Q: What does rev-vdW-DF2 give for the band of the rock of CH3 bonded to C (mixed with the rock of CH2 bonded to C and N; the lower in wavenumber of 2 such; 2 modes per cell) at the reacting site after the step N-H* + Hf(NEtMe)4 → N-Hf(NEtMe)3* + HNEtMe on AlN(10-10), with one NH2 on each top Al and one H on each top N (0.9 nm² cell) (remark: not checked against measurements; the product may have lower forms)?
A: The infrared band strength per cell for out-of-plane polarisation is 8.0 km/mol.

Q: What does rev-vdW-DF2 give for the band of the O-H stretch of OH bonded to Ga (one mode per cell) at the reacting site before the step O-H* + O-SiH2(NEt2)* → (O)2SiH2* + HNEt2 (earlier: SiH2(NEt2)2 binds at O-H and loses NEt2 as HNEt2) on amorphous InGaZnO4 with 6.9 OH per nm² (1.2 nm² cell) (remark: not checked against measurements; one small patch, and a learned potential made the glass)?
A: The infrared band strength per cell for out-of-plane polarisation is 1.9 km/mol.

Q: What does DFT-PBEsol give for the band of the symmetric C-H stretch of CH3 bonded to Si (3 modes per cell) at the reacting site before the step O-SiMe3* + [AlMe2(OiPr)]2 → O-Al2Me3(OiPr)2* + SiMe4 (earlier: SiMe3(NMe2) binds at O-H and loses NMe2 as HNMe2) on α-cristobalite SiO2(101) with 4.9 single silanols per nm² (1.6 nm² cell) (remark: not checked against measurements; rough, from few k-points)?
A: The IR intensity per cell summed over both in-plane directions is 6.9 km/mol.

Q: What does rev-vdW-DF2 give for the band of the antisymmetric Si-N stretch of NH bonded to two Si (one mode per cell) on amorphous Si3N4 with 4.3 F and 4.3 NH per nm² (1.2 nm² cell) (remark: not checked against measurements; one small patch, and a learned potential made the glass)?
A: The infrared band strength per cell for out-of-plane polarisation is 0.0 km/mol.

Q: What does r2SCAN+rVV10 give for the band of the skeletal bend at N bonded to two C, Ru and Ti (mixed with the Ti-N stretch of N bonded to two C, Ru and Ti; the higher in wavenumber of 2 such; one mode per cell) at the reacting site after the step Ti(NMe2)4 → Ti(NMe2)3* + NMe2* on Ru(0001) covered by a quarter monolayer of hcp-hollow O in a (2×2) structure (A_cell = 1.0 nm²) (remark: not checked against measurements; the product may have lower forms)?
A: The infrared band strength per cell for out-of-plane polarisation is 0.1 km/mol.

Q: What does rev-vdW-DF2 give for the band of the up-and-down vibration of H bonded to three Ir (one mode per cell) at the reacting site after the step Ru(EtCp)2 → C14H17Ru* + H* (Ru(EtCp)2 dissociates at a C-H bond of an ethyl's CH3) on Ir(111) with no preadsorbed species (A_cell = 1.0 nm²) (remark: not checked against measurements; the product may have lower forms)?
A: The infrared band strength per cell for out-of-plane polarisation is 0.0 km/mol.

Task: estimate the rev-vdW-DF2 result for the band of the bend of OH bonded to two Al (the 3rd highest in wavenumber of 3 such; 4 modes per cell) at the reacting site after the step O-H* + (O)2HfCl2* → (O)3HfCl* + HCl (earlier: HfCl4 binds at O-H and loses Cl as HCl, then the grafted group loses Cl as HCl to another O-H) on hydroxylated α-Al2O3(0001) surface with 15.3 bridging OH groups per nm² (A_cell = 1.4 nm²) (remark: not checked against measurements; the product may have lower forms; less sure, as it couples to atoms that were held).
Answer: infrared band strength per cell for out-of-plane polarisation 49 km/mol

Q: What does DFT-PBEsol give for the band of the antisymmetric N-H stretch of NH2 bonded to Ge (one mode per cell) at the reacting site after the step NH3(g) → NH2* + H* (at neighbouring atoms of two dimers in one row (bare Ge and bare Ge)) on pristine Si(001)(2×1) (A_cell = 2.4 nm²) (remark: not checked against measurements; the product may have lower forms; rough, from few k-points)?
A: The IR intensity per cell summed over both in-plane directions is 49 km/mol.

Task: estimate the r2SCAN+rVV10 result for the band of the umbrella of CH3 bonded to Mo and Si (mixed with the antisymmetric deformation of CH3 bonded to Mo and Si; 2 modes per cell) at the reacting site before the step F* + SiMe3* → SiMe3F (earlier: SiMe3F dissociates at its bond to F) on Mo(110) with no preadsorbed species (A_cell = 1.1 nm²) (remark: not checked against measurements).
Answer: infrared band strength per cell for out-of-plane polarisation 2.5 km/mol

Task: estimate the DFT-PBEsol result for the band of the torsion of CH3 bonded to N (mixed with the skeletal bend at Hf bonded to three N and S; 2 modes per cell) at the reacting site after the step S-H* + Hf(NMe2)4 → S-Hf(NMe2)3* + HNMe2 on (2×1)-reconstructed Ge(100) surface with each dimer capped by one SH and one H and all SH on the same side of the row (A_cell = 1.3 nm²) (remark: not checked against measurements; the product may have lower forms; rough, from few k-points).
Answer: IR intensity per cell summed over both in-plane directions 28 km/mol

Task: estimate the DFT-PBEsol result for the band of the scissor of NH2 bonded to Ga (2 modes per cell) at the reacting site before the step N-H* + SiMe3(NMe2) → N-SiMe3* + HNMe2 on GaN(10-10) with 1 ML NH2 atop surface Ga and 1 ML H atop surface N (one per site) (A_cell = 1.0 nm²) (remark: not checked against measurements).
Answer: infrared band strength per cell for out-of-plane polarisation 18 km/mol